Computed values

According to r²SCAN, La2RuAgZn in P21/m has an elastic stiffness constant C44 of 10.8 GPa, an elastic stiffness constant C55 of 20.6 GPa, an elastic stiffness constant C66 of 20.1 GPa, an elastic stiffness constant C15 of 3.8 GPa, an elastic stiffness constant C25 of -5.9 GPa and an elastic stiffness constant C35 of 1.8 GPa.

According to r²SCAN, hexagonal Cr3CuTa2 in P63/mmc, no. 194 has an elastic stiffness constant C11 of 272 GPa, an elastic stiffness constant C12 of 135 GPa, an elastic stiffness constant C13 of 135 GPa, an elastic stiffness constant C33 of 408 GPa and an elastic stiffness constant C44 of 83.4 GPa.

At the r²SCAN level, triclinic Co5IrNi4 in P1, no. 1 shows an elastic stiffness constant C11 of 369 GPa, an elastic stiffness constant C12 of 143 GPa, an elastic stiffness constant C13 of 203 GPa, an elastic stiffness constant C22 of 404 GPa, an elastic stiffness constant C23 of 150 GPa and an elastic stiffness constant C33 of 319 GPa.

At the r²SCAN level, orthorhombic PdScSi in Pnma, no. 62 shows an elastic stiffness constant C44 of 83.7 GPa, an elastic stiffness constant C55 of 54.4 GPa and an elastic stiffness constant C66 of 53.0 GPa.

According to r2SCAN+rVV10, monoclinic Ba2Cd2Sb3 in C2/m, no. 12 has an elastic stiffness constant C11 of 70.5 GPa, an elastic stiffness constant C12 of 19.5 GPa, an elastic stiffness constant C13 of 21.4 GPa, an elastic stiffness constant C22 of 76.5 GPa, an elastic stiffness constant C23 of 32.0 GPa and an elastic stiffness constant C33 of 63.3 GPa.

According to r2SCAN+rVV10, monoclinic CdHg2Te3 in Cc, no. 9 has an elastic stiffness constant C46 of -5.7 GPa.

At the r²SCAN level, orthorhombic RhSb in Pnma, no. 62 shows an elastic stiffness constant C11 of 221 GPa, an elastic stiffness constant C12 of 137 GPa, an elastic stiffness constant C13 of 112 GPa, an elastic stiffness constant C22 of 219 GPa, an elastic stiffness constant C23 of 103 GPa and an elastic stiffness constant C33 of 187 GPa.

At the r²SCAN level, α-cadmium diphosphide shows an elastic stiffness constant C44 of 41.0 GPa, an elastic stiffness constant C55 of 31.1 GPa and an elastic stiffness constant C66 of 30.9 GPa.

According to r²SCAN, monoclinic silver hexafluorogermanate (Ag2GeF6) in P21/c, no. 14 has an elastic stiffness constant C44 of 7.1 GPa, an elastic stiffness constant C55 of 6.3 GPa, an elastic stiffness constant C66 of 4.4 GPa, an elastic stiffness constant C15 of -2.0 GPa, an elastic stiffness constant C25 of -4.5 GPa and an elastic stiffness constant C35 of -3.9 GPa.

According to r²SCAN, cubic Ge6Ru7Zr4 in Im-3m, no. 229 has an elastic stiffness constant C11 of 358 GPa, an elastic stiffness constant C12 of 124 GPa and an elastic stiffness constant C44 of 115 GPa.

According to r²SCAN, tetragonal Ir9TiZr2 in P4/mmm, no. 123 has an elastic stiffness constant C11 of 449 GPa, an elastic stiffness constant C12 of 224 GPa, an elastic stiffness constant C13 of 223 GPa, an elastic stiffness constant C33 of 450 GPa, an elastic stiffness constant C44 of 219 GPa and an elastic stiffness constant C66 of 222 GPa.

According to r²SCAN, triclinic AlGa in P-1, no. 2 has an elastic stiffness constant C24 of -1.7 GPa, an elastic stiffness constant C25 of 0.5 GPa, an elastic stiffness constant C26 of 1.4 GPa, an elastic stiffness constant C34 of -0.4 GPa, an elastic stiffness constant C35 of -0.7 GPa and an elastic stiffness constant C36 of 0.1 GPa.

At the r²SCAN level, orthorhombic CSiTi3 in Cmcm, no. 63 shows an elastic stiffness constant C11 of 270 GPa, an elastic stiffness constant C12 of 133 GPa, an elastic stiffness constant C13 of 119 GPa, an elastic stiffness constant C22 of 247 GPa, an elastic stiffness constant C23 of 95.3 GPa and an elastic stiffness constant C33 of 365 GPa.

At the r²SCAN level, orthorhombic Cl5Dy3S2 in Pnma, no. 62 shows an elastic stiffness constant C11 of 115 GPa, an elastic stiffness constant C12 of 36.2 GPa, an elastic stiffness constant C13 of 47.7 GPa, an elastic stiffness constant C22 of 68.7 GPa, an elastic stiffness constant C23 of 35.3 GPa and an elastic stiffness constant C33 of 88.6 GPa.

According to r2SCAN+rVV10, monoclinic S4Sn5Te in C2/m, no. 12 has an elastic stiffness constant C11 of 77.9 GPa, an elastic stiffness constant C12 of 46.8 GPa, an elastic stiffness constant C13 of 29.4 GPa, an elastic stiffness constant C22 of 94.4 GPa, an elastic stiffness constant C23 of 23.0 GPa and an elastic stiffness constant C33 of 80.3 GPa.

At the r2SCAN+rVV10 level, C9H6CoN8O2 in C2 shows an elastic stiffness constant C46 of -1.3 GPa.

At the r2SCAN+rVV10 level, triclinic AlCa2F9Pb in P-1, no. 2 shows an elastic stiffness constant C45 of -6.0 GPa, an elastic stiffness constant C46 of 3.9 GPa and an elastic stiffness constant C56 of -4.4 GPa.

At the r2SCAN+rVV10 level, vacancy-ordered double perovskite cesium tellurium chloride shows an elastic stiffness constant C11 of 24.3 GPa, an elastic stiffness constant C12 of 11.5 GPa and an elastic stiffness constant C44 of 11.0 GPa.

At the r²SCAN level, tetragonal As2BaCuMn in I-4m2, no. 119 shows an elastic stiffness constant C11 of 117 GPa, an elastic stiffness constant C12 of 22.4 GPa, an elastic stiffness constant C13 of 43.9 GPa, an elastic stiffness constant C33 of 71.6 GPa, an elastic stiffness constant C44 of 31.8 GPa and an elastic stiffness constant C66 of 30.3 GPa.

At the r2SCAN+U level, triclinic cobalt pyroborate (Co2B2O5) in P-1, no. 2 shows an elastic stiffness constant C44 of 63.4 GPa, an elastic stiffness constant C55 of 47.2 GPa, an elastic stiffness constant C66 of 44.3 GPa, an elastic stiffness constant C14 of -1.6 GPa, an elastic stiffness constant C15 of 13.7 GPa and an elastic stiffness constant C16 of -8.3 GPa.

According to r²SCAN, Y2AlSe in Cmcm has an elastic stiffness constant C11 of 109 GPa, an elastic stiffness constant C12 of 37.3 GPa, an elastic stiffness constant C13 of 63.2 GPa, an elastic stiffness constant C22 of 183 GPa, an elastic stiffness constant C23 of 26.9 GPa and an elastic stiffness constant C33 of 119 GPa.

At the r²SCAN level, tetragonal Ga3La4Zn in I4/mmm, no. 139 shows an elastic stiffness constant C11 of 93.8 GPa, an elastic stiffness constant C12 of 22.3 GPa, an elastic stiffness constant C13 of 44.7 GPa, an elastic stiffness constant C33 of 74.6 GPa, an elastic stiffness constant C44 of 38.8 GPa and an elastic stiffness constant C66 of 20.5 GPa.

According to r2SCAN+rVV10, triclinic Cl9TaTe in P-1, no. 2 has an elastic stiffness constant C11 of 24.2 GPa, an elastic stiffness constant C12 of 8.5 GPa, an elastic stiffness constant C13 of 5.6 GPa, an elastic stiffness constant C22 of 21.4 GPa, an elastic stiffness constant C23 of 10.5 GPa and an elastic stiffness constant C33 of 24.2 GPa.

At the r²SCAN level, rhombohedral Ag6F12Si in R-3, no. 148 shows an elastic stiffness constant C11 of 75.2 GPa, an elastic stiffness constant C12 of 59.1 GPa, an elastic stiffness constant C13 of 51.1 GPa, an elastic stiffness constant C33 of 75.7 GPa, an elastic stiffness constant C44 of 3.8 GPa and an elastic stiffness constant C14 of -0.7 GPa.